| formula | space group | case | theory | V_avg (vs. Na, lower cutoff 0.05 V) [V] | specific capacity for sodium down to 0.05 V [mAh/g] | ΔV/V (Na half-cell, discharged to 0.05 V) [%] |
|---|---|---|---|---|---|---|
| NaCaBiO4 (sodium calcium bismuth oxide) | P4122 | metal: Na, role: anode | DFT (r2SCAN) | 0.94 | 638 | 153 |